DFT results

crystal; symmetry; system; method; remark; result
low-density a-InGaZnO4 (ρ = 5.53 g/cm³); -; "O atom (bonded to 1 In and 2 Ga; 3.58 Å from the defect) at interstitial H (charge +1; as a hydroxyl; nearest metals Zn at 2.4 Å, Ga at 2.5 Å, Ga at 2.5 Å, In at 2.6 Å and In at 3.0 Å)"; HSE06 on r2SCAN geometries; "such values missed their lab check; a learned potential made the glass"; ¹⁷O QCC (C_Q) 5.98 MHz
amorphous Al2O3 with 7.2 OH per nm²; -; "reaction C6H15OSi* + H* → C6H16OSi at a full inhibitor layer of butyl(dimethylamino)dimethylsilane (bound by SiMe2(nBu)(NMe2) + H* → SiC6H15* + C2H7N; 2.7 per nm²), 1.11 nm² cell"; transition-state theory on r2SCAN+rVV10; "this method missed its lab check on layers' densities and losses; one patch of a glass that a learned potential made; the slab has a lower form"; common logarithm of k_des in s⁻¹ for the volatile product at 250 °C 8.7
a-SiO2 surface, OH coverage 4.1 nm⁻²; -; reaction O-H* + SiH4 → O-SiH3* + H2 (first ligand exchange), 1.45 nm² surface cell; rev-vdW-DF2//r2SCAN+rVV10; "not checked against measurements; one patch of a glass that a learned potential made"; "energy of adsorption before reaction, with negative values for bound states -0.31 eV; reaction energy from separated reactants to separated products -0.82 eV; E(separated products, best site found) − E(separated reactants) -0.96 eV; E_rxn with the gaseous product still adsorbed, relative to the separated reactants -0.86 eV; product desorption energy 0.04 eV"
bare Si(100), with buckled dimers (p(2×2)); -; "O atom (in ClMoO2; bonded to Mo, and to Si of the surface) of the adsorbed product of the step MoO2Cl2 → MoO2Cl* + Cl*, coverage 0.85 per nm²"; r2SCAN on r2SCAN+rVV10 geometries; "the product may have lower forms; less sure, as electrons probably drifted into a level that the hole pulls down"; "QTAIM charge of O in the presence of the core hole, including the hole's charge -0.84 e; adsorbate Bader electron gain in the core-hole state (overstates charge transfer) 0.42"
tungsten carbide; P-6m2, #187; free-standing 0.87 nm diameter [0001] nanowire, 16-atom W8C8 repeat unit; PBEsol on rescaled r2SCAN geometries; this method missed its lab check on elements' work functions; work function 4.97 eV
hydrogen interstitial (H_i) in a-In-Ga-Zn-O with In:Ga:Zn = 1:3:2; -; -; DD-PBE0; "a learned potential made the glass; not checked against measurements; some of its traps are shallow in r2SCAN, and may ionise in a larger cell"; standard deviation across sites of the energy of a hydroxyl next to two trapped electrons relative to the hydride in charge state -1 0.38 eV
amorphous Ta2O5 with 4.7×10¹⁴ OH/cm²; -; Mo(CO)6 adsorbed, 1.27 nm² slab cell, gas phase at 10 Pa; transition-state theory on optB88-vdW//r2SCAN+rVV10; "not checked against measurements; one patch of a glass that a learned potential made; the slab has a lower form"; log10 of the equilibrium fractional coverage by the intact molecule at 250 °C, ignoring reactions -5.4
O-transfer step from adsorbed CO2 to the Rh(111) surface, CO2* → CO* + O*; -; -; rev-vdW-DF2; this method missed its lab check; "activation energy from the adsorbed reactant 0.49 eV; ETS − E(gas-phase reactant) 0.31 eV"
a polycrystalline MnP-type NiSi interconnect line with a 2 nm nonconducting liner; -; trench twice as deep as wide, 295 K, diffuse walls, grains as long as the conductor is wide; PBEsol + a Boltzmann-Landauer line model; "not checked against measurements; some of the line model's inputs missed their lab checks; the grain boundaries' resistance may not be converged; the grain boundaries' resistance may depend on the cell"; "per-length wire resistance in a 10 nm wide trench 5250 Ω/μm; per-length wire resistance in a 15 nm wide trench 1140 Ω/μm; per-length wire resistance in a 20 nm wide trench 442 Ω/μm; per-length wire resistance in a 50 nm wide trench 33.1 Ω/μm"
pseudomorphic Zn film on Zr(0001); -; -; rev-vdW-DF2; the same calculation in r2SCAN+rVV10 missed its lab check on wetting; "ΔEf (ML 1) per atom vs. unstrained bulk metal, negative for wetting -0.32 eV; energy cost per atom of growing monolayer 2 from strain-free bulk metal 0.00 eV; energy cost per atom of growing monolayer 3 from strain-free bulk metal 0.01 eV; change in surface free energy from the first ML at 0 K, with the metal chemical potential set to the bulk metal -0.57 J/m2; Eb per atom at 1 ML vs. free atoms (positive = bound) 1.42 eV; first-monolayer subsurface energy relative to the surface overlayer, per atom (negative if burial is favoured) 0.34 eV"
isolated HfO2(111) slab of 5 cation planes constructed from the rhombohedral R3 phase; -; indexed on a 5.1 × 5.1 × 5.1 Å cell, with 1 × (OH⁻ added on the positive face and H⁺ added on the negative face) per 44 Å² cell, faces named by its polarization as cut; r2SCAN+rVV10; "not checked against measurements; the film left that phase as it relaxed, and what it became depends on the search; rough, as the bare film leaves this phase"; adsorption energy ΔE_ads of H2O on the bare slab, normalized per pair of surface charges added (negative if stabilizing) -2.546 eV
gaseous MoCpCl(CO)⁻; -; doublet, anion of: carbonylchloro(cyclopentadienyl)molybdenum; ωB97X-D3(BJ); -; "Hirshfeld charge of the molybdenum atom 0.30 e; Hirshfeld partial charge on the cyclopentadienyl (Cp) ligand -0.38 e; Hirshfeld charge of the chlorine atom -0.46 e; Hirshfeld fragment charge of CO -0.46 e; Hirshfeld spin density on Mo 0.89; Hirshfeld spin population on the Cp ligand 0.11"
amorphous MoO3 with 4.1 × 10¹⁴ OH/cm² (model of Mo native oxide); -; reaction Hf(NMe2)4 → Hf(NMe2)3* + NMe2* (Hf(NMe2)4 = tetrakis(dimethylamido)hafnium), 1.46 nm² supercell; HSE06-D3(BJ)//r2SCAN+rVV10; "r2SCAN+rVV10 missed its lab check on barriers; an electron probably moves on adsorption; from a constrained structure, not a true saddle; one patch of a glass that a learned potential made"; activation barrier from the adsorbed state 1.35 eV
interstitial N2 molecule in a-InZnO with In:Zn = 1:5; -; at a site beside a void where it rests at charge 0 as an N2 molecule, with N bonded to Zn at 2.26 Å, and N bonded to Zn at 2.44 Å, Fermi level at the conduction band minimum, against N2 gas; HSE06 (relaxed in HSE06); "a learned potential made the glass; not checked against measurements; without dispersion; one site in one model; includes a lasting rearrangement of the glass"; E_form, charge state 0 1.70 eV
Si adatom on Si-terminated W5Si3-type W5Si3(101); -; surface reconstructed within the as-cleaved cell, lowest-energy structure found; RPBE; "the same calculation in r2SCAN missed its lab check on pure metals' adatoms; a lower form of the defect may exist; uses lower magnetic states in which it wasn't relaxed"; "migration energy along [-1-11] 1.09 eV; diffusion activation energy Q = E_f + Em along [-1-11], stoichiometric crystal at 300 °C 1.42 eV"
near-interfacial V_O in an amorphous HfO2/InGaZnO4 bilayer, both layers amorphous; -; 0.0 Å into the amorphous HfO2 from interface 1, total charge +1, reaction: H in the O vacancy → the vacancy + H on a nearby anion; HSE06 hybrid DFT; "one path at one site in one model; an end point may not be fully relaxed; may include a change elsewhere in the stack; more than one step, with one saddle converged; the path dips below its start; not checked against measurements"; energy barrier from the initial state to the transition state 1.26 eV
reaction Ru(EtCp)(dmpd)* → Ru(EtCp)* + dmpd* on Ru(0001) precovered with 1.3 dmpd per nm²; -; 1.59 nm² cell, dmpd: 2,4-dimethylpentadienyl; harmonic transition-state theory on r2SCAN+rVV10//rev-vdW-DF2; "the same calculation in rev-vdW-DF2 missed its lab check on clean surfaces' barriers; only an estimate, as no saddle converged; may be too fast, as any rise to the separated fragments isn't counted"; "log10(kf/s⁻¹) at 200 °C 1.9; log10(kf/s⁻¹) at 300 °C 3.6; log10(kf/s⁻¹) at 400 °C 4.8"
interstitial H near the Si0.5Ge0.5/Si(001) interface, with the Si0.5Ge0.5 pseudomorphic; -; 1.4 Å deep in Si0.5Ge0.5 (interface 1), coordination 1 Ge + 1 Si in charge state +1, 1 Si in charge state -1; r2SCAN meta-GGA; "one site in one model; a metastable level in HSE06; its depth differs with its charge; the same calculation in HSE06 missed its lab check"; thermodynamic charge-state transition energy (+1/0) from the valence band top of Si0.5Ge0.5 0.19 eV
otherwise clean Si0.5Ge0.5(001)-2×1, strained to the lattice of Si (−2.0%); -; reaction H* + H* → H2(g) (recombinative desorption) at neighbouring atoms of two dimers in one row (Si-H and Ge-H), 2.36 nm² cell; HSE06-D3(BJ)//r2SCAN+rVV10; "not checked against measurements; includes a rearrangement after desorption; its electronic state is in doubt; one random arrangement of the alloy"; product desorption energy -0.24 eV
tetragonal (P42/nmc) ZrO2:Dy with Dy at a cation-site fraction of 6.25% and compensating V_O at an O-site fraction of 1.56%; -; no applied stress, one SQS realization with cell contents Zr30Dy2O63; HSE06 on r2SCAN+rVV10 geometries; "not checked against measurements; 4f levels left out"; "highest occupied state relative to that of the ferroelectric Pca2_1 phase (anion alignment) -0.13 eV; ΔE_CBM vs polar Pca21 phase (anion alignment) 0.69 eV"
4H-silicon carbide; -; H interstitial, 4H polytype, charge 0, spin 1/2, about C3v symmetry, nucleus: Si with 4 C at 1.88 to 1.90 Å, 3.65 Å from the atom with the most spin, mean of 3 alike; DD-PBE0 on HSE06 geometries; this charge is never the stable one; ∫(ρ↑ − ρ↓) dV over the atom's Voronoi cell 0.006 electrons
clean Si(001)-2x1, one subsurface Ga just under the site; -; reaction PH3(g) → PH2* + H* (dissociative adsorption) at the two atoms of one dimer (bare Si and bare Si), 2.36 nm² surface cell; transition-state theory on HSE06-D3(BJ)//r2SCAN+rVV10; r2SCAN+rVV10 missed its lab check on barriers; base-10 logarithm of the per-site rate (s⁻¹, per free site) of barrier crossing from the gas at 1 Torr and 1000 °C 4.6
aqueous conversion of [Cu(C3H10N2)(H2O)3]²⁺ (square pyramidal, doublet, ligand bound by 2 amine N) to [Cu(C3H10N2)(H2O)2]²⁺ (square planar, doublet, ligand bound by 2 amine N); -; "balanced by liquid water; ligand, in any protonation state: 1,3-diaminopropane"; r2SCAN-D4/SMD//B3LYP-D4 with no outer waters; "not checked against measurements; a structure keeps a stray imaginary mode"; standard Gibbs free energy change at 25 °C 12.3 kJ mol⁻¹
supported In_3 cluster on bare GaN(10-10); -; most favorable adsorption geometry found, cluster unreacted with the surface; DFT (PBEsol); the same calculation in r2SCAN+rVV10 missed its lab check; "energy gain per atom on clustering of isolated adatoms (positive if clustering is favorable) 0.33 eV; energy required to detach a single atom from the cluster onto the bare surface as an isolated adatom 0.59 eV; Eb = (E_slab + n E_atom − E_cluster/slab)/n 2.47 eV"
β-silicon nitride; P63/m, #176; Zr on the Si site, spin state with total moment 0 μB for defect charge 0 and 1 μB for defect charge -1; DD-r2SCAN; such barriers missed their lab check, and real ones can be far lower; "ΔEb for electron capture, q = 0 (classical, from potential energy curves along the configuration coordinate) 0.56 eV; Eb (Marcus), electron capture, q = 0 0.30 eV"
reaction 7 Al(CH3CH(CH2)CH3)3(g) + Ti(CH3)2Cp2(g) → Al3Ti(s) + 2 Al(CH3CH(CH2)CH3)2(CH3)(g) + 2 AlCp(g) + 17 CH3C(CH2)CH3(g) + 17/2 H2(g); -; -; ωB97M(2) with measured sublimation enthalpies and rev-vdW-DF2's formation energy of the solid; the same calculation in ωB97M-V missed its lab check; 298 K reaction enthalpy 13.01 eV
tetragonal (P42/nmc) ZrO2 with Ca on 3.12% of the cation sites, compensating vacancies on 1.56% of the O sites and uncompensated vacancies on 1.56% of the O sites; -; stress-free, one quasi-random Zr31CaO62 cell; DFT (PBEsol); the same calculation in r2SCAN+rVV10 missed its lab check; energy above the polar orthorhombic phase (Pca2_1) 10.9 meV per formula unit
Cu(111) (clean surface); -; "MoCl5 adsorbed on a full inhibitor layer of pyridine (bound by pyridine → C5H4N* + ½ H2; 4.7 per nm²), 1.48 nm² supercell"; transition-state theory on optB88-vdW//r2SCAN+rVV10; "not checked against measurements; each molecule is taken to wait as the bound ion; the adsorbed precursor is ionized, so this holds only at about one per cell; with estimated vibrations"; "Arrhenius Ea for molecular desorption at 400 °C 2.14 eV; log10 k_des (k_des in s⁻¹) for desorption of the intact molecule at 250 °C -3.8; log10 k_des (k_des in s⁻¹) for desorption of the intact molecule at 400 °C 0.9; log10 k_des (k_des in s⁻¹) for desorption of the intact molecule at 550 °C 3.8"
N-substituted 3C-SiC (F-43m) at a doping level of 1.8×10²¹ atoms/cm³ (3.7% of C lattice positions); -; periodically repeated neutral dopants, lattice constants fixed at the undoped r2SCAN values, no SOC; LAK on r2SCAN geometries; not checked against measurements; Fermi level position with respect to the conduction band edge (EF − Ec) 0.676 eV
Al(C2H5)2(ads) → Al(C2H5)(ads) + C2H5(ads) on mixed-terminated (Al/Sc) Al3Sc(111); -; -; harmonic transition-state theory on RPBE//rev-vdW-DF2; -; "log10(kf/s⁻¹) at 200 °C 2.4; log10(kf/s⁻¹) at 300 °C 4.1; log10(kf/s⁻¹) at 400 °C 5.2; log10 kb (s⁻¹ per site, unit coverages) at 300 °C 5.1"
gas-phase dissociative electron attachment e⁻ + GaMe3(NHMe2) → GaMe2(NHMe2)⁻ (as loosely held pieces) + CH3; -; -; ωB97M-V//ωB97X-D3(BJ); not checked against measurements; 0 K thermochemical threshold energy 2.79 eV
single gas-phase pair of neutral Cl and Se atoms; -; lowest electronic state found, classical scattering, repulsive part of the potential, vs. center-of-mass energy; scalar-relativistic PBE0; not checked against measurements; "transport cross section at 100 eV 3.78 Å²; transport cross section at 300 eV 2.21 Å²; transport cross section at 1000 eV 1.08 Å²; transport cross section at 3000 eV 0.519 Å²"